When the (10-10) surface of In5GaP6 (P31m) (6.2 Å film) is calculated with GGA-PBE, the computed band gap is 1.23 eV. We ran HSE on calcium fluoride hydride (F4̄3m, no. 216) and found that its computed band gap is 6.23 eV. We ran PBE0@PBE on the (100) Ge3 Si2 Sn1 surface (I4̄m2, no. 119) (H-terminated 8.1 Å slab) and found that its computed band gap is 2.16 eV. When a film, in (001) orientation, of manganese diselenide (thickness ~9 Å, Te replacing the outermost Se atoms) is calculated with GGA-PBE, the computed band gap is 0.00 eV.